When an O atom (bonded to 2 In, 1 Ga and 1 Zn; 2.79 Å from the defect) at interstitial H (charge +1; as a hydroxyl; nearest metals Ga at 2.3 Å, Ga at 2.6 Å, In at 2.6 Å, In at 3.0 Å and Ga at 3.0 Å) in amorphous InGaZnO_x (In/Ga/Zn molar ratio 2/3/1) is calculated with r2SCAN (remark: such values missed their lab check; a learned potential made the glass), the quadrupole coupling C_Q of ¹⁷O is 1.64 MHz and the field-gradient asymmetry η is 0.85.
When an O atom (bonded to 2 In and 1 Ga at 1.81 to 2.13 Å) in amorphous InGaZnO_x (In/Ga/Zn molar ratio 3/2/1) (defect-free, quenched sample 4) is calculated with r²SCAN with semicore states (remark: such values missed their lab check; a learned potential made the glass), the quadrupole coupling C_Q of ¹⁷O is 5.40 MHz.
We ran LAK on r²SCAN geometries on an O atom (bonded to 1 In, 1 Ga and 2 Zn; 2.48 Å from the defect) at an O vacancy holding one H (charge +1; as H on metal; the missing O was bonded to 1 Ga and 3 Zn; nearest metals Zn at 2.0 Å, Zn at 2.2 Å, Ga at 2.3 Å, Zn at 2.7 Å and Zn at 3.3 Å) in amorphous InGaZnO_x (In/Ga/Zn molar ratio 2/1/2) (remark: such values missed their lab check; a learned potential made the glass) and found that its quadrupole coupling C_Q of ¹⁷O is 3.15 MHz.
When an O atom (bonded to 4 Zn; 3.10 Å from the defect) at an O vacancy with one H 3.9 Å away (charge -1; as H on metal; the missing O was bonded to 1 In and 3 Zn; the metals nearest to the vacant site are In at 1.7 Å, Zn at 1.8 Å, In at 2.4 Å, In at 2.5 Å and Zn at 3.2 Å) in a-InZnO (In:Zn = 1:2) is calculated with HSE06 on r²SCAN geometries (remark: such values missed their lab check; a learned potential made the glass; it may ionize in a larger cell; metals trap two of the electrons, and in HSE06 such forms are almost never as stable as charge +1; includes a lasting rearrangement of the glass), the quadrupole coupling C_Q of ¹⁷O is -3.42 MHz.
We ran HSE06 on r²SCAN geometries on an O atom (neighbours Ga at 1.82 Å (which has 4 O), Ga at 1.88 Å (4 O), In at 2.22 Å (6 O); 1.54 Å from the defect) at an O vacancy with one H 4.4 Å away (charge +1; as H on metal; the missing O was bonded to 2 Ga and 1 Zn; the metals nearest to the vacant site are Ga at 1.8 Å, Ga at 2.0 Å, Zn at 2.7 Å, Zn at 2.9 Å and Zn at 3.2 Å) in non-crystalline InGaZnO$_{4}$ formed by cooling at 3 kelvin per picosecond (remark: such values missed their lab check; a learned potential made the glass) and found that its quadrupole coupling C_Q of ¹⁷O is 3.67 MHz and its field-gradient asymmetry η is 0.44.
We ran LAK on r²SCAN geometries on an O atom (bonded to 3 In; 2.54 Å from the defect) at an O vacancy with one H 2.3 Å away (charge -1; as H on metal; the missing O was bonded to 4 In; the metals nearest to the vacant site are Ga at 1.6 Å, In at 2.2 Å, In at 2.3 Å, In at 2.6 Å and In at 3.7 Å) in a-InGaO (In:Ga = 3:1) (remark: such values missed their lab check; a learned potential made the glass; it may ionize in a larger cell; metals trap two of the electrons, and in HSE06 such forms are almost never as stable as charge +1) and found that its quadrupole coupling C_Q of ¹⁷O is 4.61 MHz.
When an O atom (bonded to 3 Ga; 3.93 Å from the defect) at interstitial H (charge -1; as a hydroxyl; nearest metals Ga at 2.3 Å, Ga at 2.3 Å, Ga at 2.4 Å, Ga at 2.5 Å and Ga at 2.9 Å) in amorphous Ga2O3 is calculated with r2SCAN (remark: such values missed their lab check; a learned potential made the glass; metals trap two of the electrons; includes a lasting rearrangement of the glass), the quadrupole coupling C_Q of ¹⁷O is 5.71 MHz and the field-gradient asymmetry η is 0.43.
When an O atom (bonded to 1 In, 1 Ga and 1 Zn at 1.86 to 2.11 Å) in amorphous InGaZnO_x (In/Ga/Zn molar ratio 1/4/1) (defect-free, quenched sample 8) is calculated with r²SCAN with semicore states (remark: such values missed their lab check; a learned potential made the glass), the quadrupole coupling C_Q of ¹⁷O is 4.14 MHz.